{"formula": "cubic IrRhZnGe", "sg": "F4̄3m, no. 216", "case": "(110) facet, 6.5 Å film", "xc": "DFT (PBE)", "mean nearest-neighbor separation [Å]": 2.579, "film thickness t from the outermost nuclear positions [Å]": 4.891, "shortest nearest-neighbor distance [Å]": 2.523}
{"formula": "SrCaH4", "sg": "Pmc21", "xc": "PET-MAD-S 1.6 (machine-learned potential)", "lowest Γ-point phonon frequency excluding acoustic modes (imaginary reported as negative) [cm^-1]": 99.94}
{"formula": "monoclinic In₃GaTe₂Se₂", "sg": "C2, no. 5", "xc": "MACE-MPA-0 (machine-learned potential)", "atomic volume [Å³ per atom]": 31.9}
{"formula": "orthorhombic Zn₃O₂S", "sg": "Imm2, no. 44", "case": "(100) facet, 5.2 Å film", "xc": "HSE06@PBE", "CBM depth below vacuum [eV]": 3.90}